DFT results

reactant complex of the gas-phase ligand exchange Cu(hfac)(cod) + BH3 → CuH(cod) + BH2OC(CF3)(CHC(CF3)(O)), singlet; cod: 1,5-cyclooctadiene, hfac: hexafluoroacetylacetonate
functional: ωB97M-V//ωB97X-D3(BJ)
remark: not checked against measurements
enthalpy change from the free reactants at 298 K: -60.7 kJ mol⁻¹

the reactant complex of the gas-phase oxidative addition Ru(CH2CHCHCH2)(CO)2 + CH3OH → RuH(CH2CHCHCH2)(CH3O)(CO)2, singlet
functional: PW6B95-D3(BJ)//ωB97X-D3(BJ)
remark: not checked against measurements
enthalpy change from the free reactants at 298 K: -57.3 kJ mol⁻¹

reactant complex of the gas-phase abstraction MoH2(EtCp)2 + OH → MoH2(cyclo[C(CH2CH2)CHCHCHCH])(EtCp) + H2O, doublet state
functional: PW6B95-D3(BJ)//ωB97X-D3(BJ)
remark: not checked against measurements
enthalpy change from the free reactants at 298 K: -138.8 kJ mol⁻¹

initial complex formed between CoCl2 and H2O2 in the gas phase before protolytic cleavage to Co(OOH)Cl and HCl, quartet spin state
functional: PBE0-D3(BJ)//ωB97X-D3(BJ)
remark: not checked against measurements
enthalpy change from the free reactants at 298 K: -73.5 kJ mol⁻¹

product-complex minimum on the gas-phase potential energy surface for the protolysis Pt(CH2CHCH2)2 + CH3CH2OH → Pt(CH2CHCH2)(CH3CH2O) + CH3CHCH2, singlet state
functional: PBE0-D3(BJ)//ωB97X-D3(BJ)
remark: not checked against measurements
enthalpy change from the free reactants at 298 K: -11.1 kJ mol⁻¹

reactant complex of the gas-phase ligand exchange ScCp2Cl + Al(CH3)3 → Sc(CH3)Cp2 + Al(CH3)2Cl, singlet state
functional: PW6B95-D3(BJ)//ωB97X-D3(BJ)
remark: not checked against measurements
enthalpy change from the free reactants at 298 K: -38.4 kJ mol⁻¹

initial complex formed between Sn(CH3O)3Cl and CH3OH in the gas phase before protolytic cleavage to Sn(CH3O)4 and HCl, singlet state
functional: ωB97M-V//ωB97X-D3(BJ)
remark: not checked against measurements
enthalpy change from the free reactants at 298 K: -51.1 kJ mol⁻¹

product complex of the gas-phase ligand exchange Mo((CH3)3CN)2(N(CH3)2)2 + BH3 → MoH((CH3)3CN)2(N(CH3)2) + BH2N(CH3)2, singlet state
functional: ωB97M-V//ωB97X-D3(BJ)
remark: not checked against measurements
enthalpy change from the free reactants at 298 K: -224.8 kJ mol⁻¹

product complex (PC) for the ligand exchange Ti(CH3)Cl3(g) + AlI3(g) → Ti(CH3)Cl2I(g) + AlClI2(g), singlet state
functional: ωB97M-V//ωB97X-D3(BJ)
remark: not checked against measurements
enthalpy change from the free reactants at 298 K: -59.3 kJ mol⁻¹

reactant complex (RC) for the ligand-exchange reaction SiHCl(CH3)2 + BH3 → SiH2ClCH3 + BH2CH3 in the gas phase, singlet state
functional: ωB97M-V//ωB97X-D3(BJ)
remark: not checked against measurements
enthalpy change from the free reactants at 298 K: -60.2 kJ mol⁻¹

product complex (PC) for the ligand exchange Hf(CH3O)4(g) + AlCl3(g) → Hf(CH3O)3Cl(g) + Al(CH3O)Cl2(g), singlet state
functional: PW6B95-D3(BJ)//ωB97X-D3(BJ)
remark: not checked against measurements
enthalpy change from the free reactants at 298 K: -251.1 kJ mol⁻¹

entrance-channel complex of gas-phase protonolysis, Mo(N(CH3)2)4 + HCOOH → Mo(N(CH3)2)3(HCOO) + HN(CH3)2, singlet state
functional: r2SCAN-D4//ωB97X-D3(BJ)
remark: not checked against measurements
enthalpy change from the free reactants at 298 K: -44.6 kJ mol⁻¹

reactant-side complex in the gas-phase protolytic ligand exchange RhCl(PF3)2 + (CH3)2NNH2 → Rh(CH3N(CH3)NH)(PF3)2 + HCl, singlet state
functional: r2SCAN-D4//ωB97X-D3(BJ)
remark: not checked against measurements
enthalpy change from the free reactants at 298 K: -159.9 kJ mol⁻¹

product complex of the gas-phase protolysis TaH2(NH2)Cp2 + NH3 → TaH(NH2)2Cp2 + H2, singlet state
functional: r2SCAN-D4//ωB97X-D3(BJ)
remark: not checked against measurements
enthalpy change from the free reactants at 298 K: 6.2 kJ mol⁻¹

product complex for the gas-phase abstraction reaction WCl6 + GeH3 → WCl5 + GeH3Cl, doublet state
functional: ωB97M-V//ωB97X-D3(BJ)
remark: not checked against measurements; strong spin-orbit coupling is left out
enthalpy change from the free reactants at 298 K: -244.3 kJ mol⁻¹

reactant complex of the gas-phase protolysis Sc(acac)3 + HCl → Sc(acac)2Cl + Hacac, singlet; Hacac: acetylacetone (enol), acac: acetylacetonate
functional: ωB97M-V//ωB97X-D3(BJ)
remark: not checked against measurements
enthalpy change from the free reactants at 298 K: -33.9 kJ mol⁻¹